Within LDA (VWN), ordered Zr0.5Ti0.5Te2 in P2/m (+1.8% shear strain between [010] and [100]) (remark: doubtful) is found to have an electronic density of states near the Fermi level (within about 0.2 eV) of 0.378 states/eV per atom.